DLPNO-CCSD(T)/CBS//B3LYP-D4 plus ωB97M-V/SMD solvation predicts that the reaction of F⁻ with SiF3-CH2OH in water that breaks the Si-C bond (cluster model of an as-made or post-plasma low-k film) (3 additional explicit H₂O, etchant at 1 mol L⁻¹, associative reaction path) (remark: this method missed its lab check; no saddle was found, so a constrained structure stands in for it) has a Gibbs energy of the first transition state relative to the separated reactants (Si-F forms, 25 °C) of 30.7 kJ/mol.

LC-ωPBE-D3(BJ)/SMD//B3LYP-D4 gives water-induced Si–H scission in the Si model cluster SiH(SiH3)2-H under aqueous conditions (in neat water with 6 additional explicit waters, associative route) (remark: this method missed its lab check; in ωB97M-V/SMD it lies below a neighboring minimum, so is no barrier from that side) a Gibbs energy of the first transition state relative to the separated reactants (Si-O forms and 2 H transfers, 25 °C) of 100.2 kJ/mol.

ωB97M-V/SMD//B3LYP-D4 gives the wet-etch step in which HF in water breaks the Ge-Si bond of the SiGe cluster model Ge(SiH3)(OH)F-SiH3 (3 additional explicit H₂O, etchant at 1 mol L⁻¹, associative reaction path) (remark: this method missed its lab check; in ωB97M-V/SMD it lies below a neighboring minimum, so is no barrier from that side) a Gibbs energy of the first transition state relative to the separated reactants (Ge-F forms and H transfer, 25 °C) of 27.0 kJ/mol.

LC-ωPBE-D3(BJ)/SMD//B3LYP-D4 gives the reaction of F⁻ with SiF3-C6H5 in water that breaks the Si-C bond (cluster model of an as-made or post-plasma low-k film) (3 additional explicit H₂O, etchant at 1 mol L⁻¹, associative reaction path) (remark: this method missed its lab check; no saddle was found, so a constrained structure stands in for it) a Gibbs energy of the first transition state relative to the separated reactants (Si-F forms, 25 °C) of 33.4 kJ/mol.

DLPNO-CCSD(T)/CBS//B3LYP-D4 plus ωB97M-V/SMD solvation predicts that Si-Cl hydrolysis of Si(SiH3)3-Cl by H2O (halogen-etched Si cluster model, aqueous) (in neat water with 2 additional explicit waters, associative route) (remark: this method missed its lab check; no saddle was found, so a constrained structure stands in for it) has a Gibbs energy of the first transition state relative to the separated reactants (Si-O forms, 25 °C) of 28.2 kJ/mol.

DLPNO-CCSD(T)/CBS//B3LYP-D4 plus ωB97M-V/SMD solvation predicts that the aqueous cleavage of the Si-H bond of Si(SiH3)F2-H (a cluster model of silicon) by acid hydrolysis with H3O⁺ (3 further explicit waters, etchant at 1 mol/L, associative path) (remark: this method missed its lab check; no saddle was found, so a constrained structure stands in for it; probably too high, as the hydronium must stay beside the bond) has a Gibbs energy of the first transition state relative to the separated reactants (Si-O forms, 25 °C) of 56.6 kJ/mol.

ωB97M-V/SMD//B3LYP-D4 predicts that the wet-etch step in which aqueous F⁻ breaks the Si-O bond of the SiO2 cluster model Si(OSiH3)F2-OSiH3 (6 additional explicit H₂O, etchant at 1 mol L⁻¹, associative reaction path) (remark: this method missed its lab check; in ωB97M-V/SMD it lies below a neighboring minimum, so is no barrier from that side) has a Gibbs energy of the first transition state relative to the separated reactants (Si-F forms, 25 °C) of 9.3 kJ/mol.

ωB97M-V/C-PCM//B3LYP-D4 predicts that the aqueous-phase hydrolysis of the Ge-O linkage by water in the Ge(OH)3-OGe(OH)3 cluster representing GeO2 (in neat water with 4 additional explicit waters, associative route) (remark: this method missed its lab check; in ωB97M-V/SMD it lies below a neighboring minimum, so is no barrier from that side) has a Gibbs energy of the first transition state relative to the separated reactants (Ge-O forms, 25 °C) of 21.6 kJ/mol, a Gibbs energy of the second transition state relative to the separated reactants (H transfer, 25 °C) of 45.9 kJ/mol, a Gibbs energy of the third transition state relative to the separated reactants (H transfer, 25 °C) of 40.5 kJ/mol and a Gibbs energy of the fourth transition state relative to the separated reactants (Ge-O breaks, 25 °C) of 21.5 kJ/mol.

PBE0-D3(BJ)/SMD//B3LYP-D4 predicts that HF cleavage of the Si-O bond of SiH(CH3)2-OSiH3, a cluster model of a silylated oxide or low-k film, in water (3 additional explicit H₂O, etchant at 1 mol L⁻¹, associative reaction path) (remark: this method missed its lab check; in ωB97M-V/SMD it lies below a neighboring minimum, so is no barrier from that side) has a Gibbs energy of the first transition state relative to the separated reactants (Si-F forms and 2 H transfers, 25 °C) of 80.9 kJ/mol.

ωB97M-V/C-PCM//B3LYP-D4 gives the aqueous-phase H2O2 oxidation of the Si(OH)3-SiH2F cluster model of Si at its Si-Si bond (multistep oxidation in 1 M etchant with 3 extra explicit solvent waters) (remark: this method missed its lab check; in ωB97M-V/SMD it lies below a neighboring minimum, so is no barrier from that side) a Gibbs energy of the first transition state relative to the separated reactants (Si-O forms and H transfer, 25 °C) of 33.6 kJ/mol.

PBE0-D3(BJ)/SMD//B3LYP-D4 predicts that the aqueous cleavage of the Si-N bond of Si(OSiH3)3-NHSiH3 (a cluster model of silicon oxynitride) by HO2⁻ (keeping its O-O bond) (3 additional explicit H₂O, etchant at 1 mol L⁻¹, associative reaction path) (remark: this method missed its lab check) has a Gibbs energy of the first transition state relative to the separated reactants (Si-O forms, 25 °C) of 34.6 kJ/mol, a Gibbs energy of the first intermediate relative to the separated reactants (adduct, 25 °C) of 10.0 kJ/mol, a Gibbs energy of the second intermediate relative to the separated reactants (adduct, 25 °C) of 30.7 kJ/mol and a Gibbs energy of the product complex relative to the separated reactants (25 °C) of -5.3 kJ/mol.

LC-ωPBE-D3(BJ)/SMD//B3LYP-D4 predicts that Si–Si bond oxidation by H2O2 in the presence of NH3 in water (SiH(SiH3)F-SiH3 cluster model of Si) (nonconcerted oxidation, 3 additional explicit H₂O, 1 M preformed etchant complex) (remark: this method missed its lab check; no saddle was found, so a constrained structure stands in for it) has a Gibbs energy of the first transition state relative to the separated reactants (Si-O forms and H transfer, 25 °C) of 36.6 kJ/mol.

r²SCAN-D4/SMD//B3LYP-D4 gives the Si–H bond-breaking reaction of Si(OSiH3)2(SiH3)–H, a cluster model for native SiO_x on Si, with NH2O⁻(aq) (3 additional explicit H₂O, etchant at 1 mol L⁻¹, associative reaction path) (remark: this method missed its lab check; no saddle was found, so a constrained structure stands in for it) a Gibbs energy of the first transition state relative to the separated reactants (Si-O forms, 25 °C) of 27.1 kJ/mol.

r²SCAN-D4/SMD//B3LYP-D4 predicts that the combined attack of HF and H3O⁺ on a MoO2(OH)-OMoO2OH cluster representing MoO3 with Mo–O bond rupture in aqueous medium (3 extra explicit H2O, [preassociated etchant] = 1 M, via initial coordination of the entering group to the metal) (remark: this method missed its lab check; includes the metal's uptake of water; the metal may hold too few waters; forms with a further bridge, which can be much lower, were left out) has a Gibbs energy of the first transition state relative to the separated reactants (Mo-F forms, 25 °C) of 21.5 kJ/mol, a Gibbs energy of the first intermediate relative to the separated reactants (with the bond whole and a new group other than water on the metal, 25 °C) of -13.9 kJ/mol, a Gibbs energy of the second intermediate relative to the separated reactants (with the bond whole and a new group other than water on the metal, 25 °C) of 16.2 kJ/mol and a Gibbs energy of the product complex relative to the separated reactants (25 °C) of 4.2 kJ/mol.

r²SCAN-D4/SMD//B3LYP-D4 gives the aqueous cleavage of the Ga-N bond of Ga(OH)2(H2O)-NHGa(OH)2(H2O) (a cluster model of GaN) by H2PO4⁻ (3 further explicit waters, etchant at 1 mol/L, a path on which the metal first binds the new group) (remark: this method missed its lab check; includes the metal's uptake of water; the metal may hold too few waters; forms with a further bridge, which can be much lower, were left out) a Gibbs energy of the first transition state relative to the separated reactants (Ga-O forms, 25 °C) of -15.4 kJ/mol.

r²SCAN-D4/SMD//B3LYP-D4 gives the aqueous cleavage of the Si-Ge bond of Si(OH)F2-GeH3 (a cluster model of SiGe) by HF2⁻ (3 further explicit waters, etchant at 1 mol/L, associative path) (remark: this method missed its lab check) a Gibbs energy of the first transition state relative to the separated reactants (Si-F forms, 25 °C) of 11.5 kJ/mol, a Gibbs energy of the first intermediate relative to the separated reactants (adduct, 25 °C) of -8.8 kJ/mol, a Gibbs energy of the second transition state relative to the separated reactants (Si-F forms and 4 H transfers, 25 °C) of 25.9 kJ/mol, a Gibbs energy of the second intermediate relative to the separated reactants (adduct, 25 °C) of -20.1 kJ/mol, a Gibbs energy of the third transition state relative to the separated reactants (Si-Ge breaks, 25 °C) of 17.3 kJ/mol and a Gibbs energy of the third intermediate relative to the separated reactants (with the bond broken and a new group on the center, 25 °C) of -5.3 kJ/mol.

r²SCAN-D4/SMD//B3LYP-D4 gives aqueous ClO⁻ oxidation of Si–H in Si(OSiH3)2(SiH3)-H, a native-oxide-on-silicon cluster model (multistep oxidation in 1 M etchant with 3 extra explicit solvent waters) (remark: this method missed its lab check; no saddle was found, so a constrained structure stands in for it; in ωB97M-V/SMD it lies below a neighboring minimum, so is no barrier from that side) a Gibbs energy of the first transition state relative to the separated reactants (Si-O forms, 25 °C) of 30.7 kJ/mol.

ωB97M-V/SMD//B3LYP-D4 predicts that Si–Si bond oxidation by H2O2 in the presence of HF in water (SiH(SiH3)F-SiH3 cluster model of Si) (nonconcerted oxidation, 3 additional explicit H₂O, 1 M preformed etchant complex) (remark: this method missed its lab check; in ωB97M-V/SMD it lies below a neighboring minimum, so is no barrier from that side) has a Gibbs energy of the first transition state relative to the separated reactants (Si-O forms and H transfer, 25 °C) of 40.8 kJ/mol.

r²SCAN-D4/SMD//B3LYP-D4 gives Si-Cl acid hydrolysis of Si(SiH3)3-Cl with H3O⁺ (halogen-etched Si cluster model, aqueous) (4 additional explicit H₂O, etchant at 1 mol L⁻¹, associative reaction path) (remark: this method missed its lab check; in ωB97M-V/SMD it lies below a neighboring minimum, so is no barrier from that side; probably too high, as the hydronium must stay beside the bond) a Gibbs energy of the first transition state relative to the separated reactants (Si-O forms, 25 °C) of 46.9 kJ/mol.

PBE0-D3(BJ)/SMD//B3LYP-D4 gives the aqueous cleavage of the Si-O bond of SiH2(SiH3)-OH (a cluster model of silicon) by water (helped by H3PO4) (3 additional explicit H₂O, etchant at 1 mol L⁻¹, associative reaction path) (remark: this method missed its lab check; in ωB97M-V/SMD it lies below a neighboring minimum, so is no barrier from that side) a Gibbs energy of the first transition state relative to the separated reactants (Si-O forms and H transfer, 25 °C) of 52.1 kJ/mol.

PBE0-D3(BJ)/SMD//B3LYP-D4 predicts that the aqueous cleavage of the Si-O bond of Si-OH at a bridgehead of the cage Si(OSiH2O)3SiH (a cluster model of SiO2) by water (in neat water with 3 additional explicit waters, associative route) (remark: this method missed its lab check; in ωB97M-V/SMD it lies below a neighboring minimum, so is no barrier from that side) has a Gibbs energy of the first transition state relative to the separated reactants (Si-O forms, 25 °C) of 52.1 kJ/mol, a Gibbs energy of the second transition state relative to the separated reactants (2 H transfers, 25 °C) of 78.0 kJ/mol and a Gibbs energy of the third transition state relative to the separated reactants (2 H transfers, 25 °C) of 78.1 kJ/mol.

LC-ωPBE-D3(BJ)/SMD//B3LYP-D4 gives the combined attack of H3PO4 and H3O⁺ on a Si(CH3)2(NH2)-NHSiH3 cluster representing SiCN with Si–N bond rupture in aqueous medium (3 extra explicit H2O, [preassociated etchant] = 1 M, associative mechanism) (remark: this method missed its lab check; the vibrations don't confirm a saddle) a Gibbs energy of the first transition state relative to the separated reactants (Si-O forms, 25 °C) of -21.3 kJ/mol.

r²SCAN-D4/SMD//B3LYP-D4 predicts that the combined attack of HF and H3O⁺ on a Ge(SiH3)3-OH cluster representing SiGe with Ge–O bond rupture in aqueous medium (3 extra explicit H2O, [preassociated etchant] = 1 M, associative mechanism) (remark: this method missed its lab check; no saddle was found, so a constrained structure stands in for it) has a Gibbs energy of the first transition state relative to the separated reactants (Ge-F forms and H transfer, 25 °C) of 39.6 kJ/mol.

PBE0-D3(BJ)/SMD//B3LYP-D4 predicts that the oxidation of the Ge–H bond in the SiGe cluster model Ge(SiH3)(OH)2–H by H2O2 in aqueous solution (multistep oxidation in 1 M etchant with 3 extra explicit solvent waters) (remark: this method missed its lab check; in ωB97M-V/SMD it lies below a neighboring minimum, so is no barrier from that side) has a Gibbs energy of the first transition state relative to the separated reactants (Ge-O forms and 2 H transfers, 25 °C) of 75.2 kJ/mol.